Computed values

DFT-HSE06 gives BiScNa2Se2S2 (P2/m) a calculated density of 4.594 g/cm3, a mean nearest-neighbour (NN) spacing of 2.756 Å, an a-axis lattice constant of 6.959 Å, a lattice constant b of 3.980 Å, a lattice parameter c of 7.221 Å and a lattice parameter β (conventional cell) of 109.3 °.
DFT-PBEsol gives MgCuS2 (P3m1) a calculated density of 3.211 g/cm3, a mean nearest-neighbour (NN) spacing of 2.301 Å, an a-axis lattice constant of 3.783 Å, a lattice parameter c of 6.343 Å and a ⟨d⟩ from the Cu site to its 4 NNs of 2.277 Å.
DFT-r2SCAN gives HgSn4Se5 (I4/m) a calculated density of 6.686 g/cm3, a mean nearest-neighbour (NN) spacing of 2.887 Å, an a-axis lattice constant of 9.514 Å, a lattice parameter c of 5.873 Å and a ⟨d⟩ from the Hg site to its 5 NNs of 3.035 Å.
DFT-r2SCAN predicts that GaNiNb6 (Pm-3) has a calculated density of 8.527 g/cm3, a mean nearest-neighbour (NN) spacing of 2.581 Å, an a-axis lattice constant of 5.112 Å and a ⟨d⟩ from the Nb site to its 14 NNs of 2.970 Å.
DFT-PBEsol predicts that Sb2AsTe (C2/m) (ordered P2/m structure with 50% unlike-atom pairs) has a calculated density of 6.856 g/cm3 and a mean nearest-neighbour (NN) spacing of 2.952 Å.
DFT-HSE06 gives ZnHgSe2 (Cm) (ordered Pm structure with 50% unlike-atom pairs) a calculated density of 6.707 g/cm3 and a mean nearest-neighbour (NN) spacing of 2.522 Å.
DFT-r2SCAN gives WNb2TaC4 (R-3m) (ordered R-3m structure with 20% unlike-atom pairs) a calculated density of 11.31 g/cm3, a mean nearest-neighbour (NN) spacing of 2.210 Å, an a-axis lattice constant of 3.144 Å and a lattice parameter c of 61.57 Å.
DFT-r2SCAN predicts that cubic perovskite NiTlF3 (Pm-3m) (remark: not the ground state) has a calculated density of 7.780 g/cm3, a mean nearest-neighbour (NN) spacing of 2.213 Å, an a-axis lattice constant of 4.088 Å and a ⟨d⟩ from the Ni site to its 6 NNs of 2.044 Å. Experiment gives it a = 4.11 Å (cubic perovskite, metastable high-pressure phase).
DFT-r2SCAN gives Ta4HfN4 (I4/m) a calculated density of 15.03 g/cm3, a mean nearest-neighbour (NN) spacing of 2.177 Å, an a-axis lattice constant of 6.959 Å, a lattice parameter c of 4.373 Å and a ⟨d⟩ from the Ta site to its 5 NNs of 2.219 Å.
DFT-r2SCAN predicts that RhSc2Mg (P4/mmm) has a calculated density of 4.492 g/cm3, a mean nearest-neighbour (NN) spacing of 2.888 Å, an a-axis lattice constant of 3.275 Å, a lattice parameter c of 7.486 Å and a ⟨d⟩ from the Rh site to its 8 NNs of 2.789 Å.
DFT-PBEsol predicts that PtU2C2 (I4/mmm) has a calculated density of 15.40 g/cm3, a mean nearest-neighbour (NN) spacing of 2.159 Å, an a-axis lattice constant of 3.481 Å, a lattice parameter c of 12.37 Å and a ⟨d⟩ from the Pt site to its 2 NNs of 2.086 Å.
DFT-PBEsol predicts that Mg2CdS2Se (R3m) has a calculated density of 3.451 g/cm3, a mean nearest-neighbour (NN) spacing of 2.492 Å, an a-axis lattice constant of 4.104 Å, a lattice parameter c of 30.10 Å and a ⟨d⟩ from the Mg site to its 4 NNs of 2.485 Å.
r2SCAN+rVV10 predicts that MoSnTe4 (Cmc21) has a calculated density of 6.804 g/cm3, a mean nearest-neighbour (NN) spacing of 2.857 Å, an a-axis lattice constant of 3.953 Å, a lattice constant b of 15.99 Å, a lattice parameter c of 11.20 Å and a ⟨d⟩ from the Mo site to its 8 NNs of 2.872 Å.
DFT-HSE06 gives AgCuMgI4 (Ama2) a calculated density of 4.577 g/cm3, a mean nearest-neighbour (NN) spacing of 2.710 Å, an a-axis lattice constant of 9.001 Å, a lattice constant b of 9.079 Å and a lattice parameter c of 12.49 Å.
r2SCAN+D3(BJ) predicts that BiSnTe3 (P-31m) has a calculated density of 6.523 g/cm3, a mean nearest-neighbour (NN) spacing of 2.843 Å, an a-axis lattice constant of 7.503 Å, a lattice parameter c of 7.419 Å and a ⟨d⟩ from the Sn site to its 4 NNs of 2.757 Å.
DFT-r2SCAN gives TiHf3C2Te2 (P-3m1) a calculated density of 10.59 g/cm3, a mean nearest-neighbour (NN) spacing of 2.447 Å, an a-axis lattice constant of 3.479 Å, a lattice parameter c of 25.81 Å and a ⟨d⟩ from the Te site to its 6 NNs of 2.910 Å.